According to HSEsol, Pd4Cr (I4/m) (remark: not the ground state) has a net magnetic moment μ of 0.73 μ_B/atom.
At the LDA level, a (101)-oriented film of PdCo2Fe2 (≈11-Å-thick layer with the outermost Co substituted by Mn, indices in the ordered crystal's lattice basis) shows a net magnetic moment μ of 2.02 μ_B/atom.